Task: estimate the BEEF-vdW result for the (10-10) surface of NiPdF6 in R-3 (7.1 Å film).
Answer: electron work function 7.94 eV